## orthorhombic Sc4Ag4Al3In intermetallic in Imm2
optB88-vdW results
remark: doubtful: it includes the strain energy of another functional's geometry
ScAgIn–ScAgAl mixing energy (P-6m2 endmembers as reference): 3.068 meV atom⁻¹